Simulation summary

| Formula | Case | Method | Remark | Result |
|---|---|---|---|---|
| methylated a-SiO2 slab modeling SiOCH, bearing 2.8 Si-CH3 groups and 1.4 OH groups per nm² | (benzene)(1,3-cyclohexadiene)ruthenium adsorbed, 1.45 nm² cell | transition-state theory on rev-vdW-DF2//r2SCAN+rVV10 | not checked against measurements; one patch of a glass that a learned potential made; the slab may have a lower form | Arrhenius activation energy of molecular desorption (250 °C) 0.57 eV; log10 of the rate constant of molecular desorption in s⁻¹ (150 °C) 11.3; log10 of the rate constant of molecular desorption in s⁻¹ (250 °C) 12.6 |
| a-HfO2 slab with 6.7 surface OH per nm² | MoO2Cl2 adsorbed on a full inhibitor layer of (dimethylamino)trimethylsilane (bound by SiMe3(NMe2) + H* → SiC3H9* + C2H7N; 2.5 per nm²), less one molecule per cell,, 1.19 nm² cell | transition-state theory on rev-vdW-DF2//r2SCAN+rVV10 | not checked against measurements; one patch of a glass that a learned potential made; with estimated vibrations | Arrhenius activation energy of molecular desorption (400 °C) 1.19 eV; log10 of the rate constant of molecular desorption in s⁻¹ (250 °C) 7.2; log10 of the rate constant of molecular desorption in s⁻¹ (400 °C) 9.8; log10 of the rate constant of molecular desorption in s⁻¹ (550 °C) 11.4 |
| amorphous Si3N4 film surface with NH2 and NH site densities of 4.3 and 4.3 nm⁻², respectively | 2,2,6,6-tetramethyl-3,5-heptanedione (enol) adsorbed, 2.33 nm² cell | transition-state theory on HSE06-D3(BJ)//r2SCAN+rVV10 | not checked against measurements; one patch of a glass that a learned potential made; the slab has a lower form | Arrhenius activation energy of molecular desorption (250 °C) 0.76 eV; log10 of the rate constant of molecular desorption in s⁻¹ (150 °C) 8.9; log10 of the rate constant of molecular desorption in s⁻¹ (250 °C) 10.7; log10 of the rate constant of molecular desorption in s⁻¹ (350 °C) 11.8; log10 of the rate constant of molecular desorption in s⁻¹ (450 °C) 12.6 |
| W (110), bare | MoOCl4 adsorbed on a full inhibitor layer of acetylacetone (enol) (bound by Hacac → C5H7O2* + ½ H2; 2.7 per nm²), 1.48 nm² cell | transition-state theory on optB88-vdW//r2SCAN+rVV10 | not checked against measurements; each molecule is taken to wait as the bound ion; the adsorbed precursor is ionized, so this holds only at about one per cell; with estimated vibrations | Arrhenius activation energy of molecular desorption (400 °C) 1.54 eV; log10 of the rate constant of molecular desorption in s⁻¹ (250 °C) 1.7; log10 of the rate constant of molecular desorption in s⁻¹ (400 °C) 5.0; log10 of the rate constant of molecular desorption in s⁻¹ (550 °C) 7.1 |